Calculated properties

Task: estimate the GGA-PBEsol result for F₅OV₂ (C2, no. 5) (-3.6% isotropic strain within the (001) plane).
Answer: near-Fermi-level density of states (DOS, window half-width ≈ 0.2 eV) 0.544 states/eV per atom, spin polarization near EF 100 %, strain-induced change in total energy 3.822 meV per atom and mean in-plane stress σ∥ (positive = tensile) -1.291 GPa

Task: estimate the LAK result for PdSi₂Zr₂ (Immm, no. 71) (uniaxial strain ε = +3% along [010]).
Answer: near-Fermi-level density of states (DOS, window half-width ≈ 0.2 eV) 0.532 states/eV per atom

Task: estimate the GGA-PBEsol result for CoIr₂Zr₄ (R3̄m, no. 166) (at 16 gigapascals).
Answer: near-Fermi-level density of states (DOS, window half-width ≈ 0.2 eV) 0.782 states/eV per atom, spin polarization near EF 13.02 % and largest single-site spin moment (m_max) 0.651 μB

Q: What does GGA-PBEsol give for N₄NbZr₄ (I4/m, no. 87)?
A: The near-Fermi-level density of states (DOS, window half-width ≈ 0.2 eV) is 0.348 states/eV per atom, the arithmetic mean of the Voigt and Reuss shear moduli is 140.2 GPa, the aggregate Young's modulus Y (VRH) is 352.1 GPa, the elastic stiffness c11 is 462.6 GPa, the elastic stiffness c12 is 168.9 GPa and the elastic stiffness c13 is 103.8 GPa.

Task: estimate the r²SCAN result for Pb (Im3̄m, no. 229).
Answer: near-Fermi-level density of states (DOS, window half-width ≈ 0.2 eV) 0.569 states/eV per atom and mean Fermi speed 13.64 10⁵ m/s

Task: estimate the optB86b-vdW result for AlNiZn₂ (P6₃/mmc, no. 194) (at the lattice parameters of PtZn₂Al).
Answer: near-Fermi-level density of states (DOS, window half-width ≈ 0.2 eV) 0.280 states/eV per atom

Task: estimate the HSE03 result for AlCo₄W (F4̄3m, no. 216) (remark: doubtful: the cell isn't fully relaxed).
Answer: near-Fermi-level density of states (DOS, window half-width ≈ 0.2 eV) 0.666 states/eV per atom, spin polarization near EF 24.36 % and largest single-site spin moment (m_max) 1.992 μB

Q: What does optPBE-vdW give for FeCoNi2 (I4/mmm) (+1.2% biaxial strain in the (001) plane)?
A: The near-Fermi-level density of states (DOS, window half-width ≈ 0.2 eV) is 0.697 states/eV per atom, the mean Fermi speed is 3.273 10⁵ m/s, the spin polarization near EF is -55.67 %, the largest single-site spin moment (m_max) is 2.739 μB, the strain-induced change in total energy is 2.902 meV per atom and the mean in-plane stress σ∥ (positive = tensile) is 3.323 GPa.

Q: What does GGA-PBEsol give for Al₃LaPd₄ (R3̄m, no. 166)?
A: The near-Fermi-level density of states (DOS, window half-width ≈ 0.2 eV) is 0.507 states/eV per atom.

Task: estimate the MVS result for CaCoGa₄Ni₂ (R3̄m, no. 166) (+0.75% isotropic strain within the (101̄0) plane).
Answer: near-Fermi-level density of states (DOS, window half-width ≈ 0.2 eV) 0.475 states/eV per atom

Q: What does LDA give for NbO2 (I41/amd) (-3% biaxial strain in the (001) plane)?
A: The near-Fermi-level density of states (DOS, window half-width ≈ 0.2 eV) is 0.205 states/eV per atom.

Task: estimate the LDA result for FeSi-type AlPt.
Answer: near-Fermi-level density of states (DOS, window half-width ≈ 0.2 eV) 0.218 states/eV per atom